First-principles data

[HSE06] Si2GeSn [P3m1]: theoretical widest gap near the Fermi level = 0.418 eV, theoretical gap between filled and empty levels = 0.418 eV
[HSE06] MgCdSSe [Pmc2_1, #26], P at the S position (PS), 1 of 8 replaced: theoretical widest gap near the Fermi level = 1.361 eV, theoretical gap between filled and empty levels = 1.102 eV, net spin moment of the cell = 1 μB, largest spin moment on one atom = 0.465 μB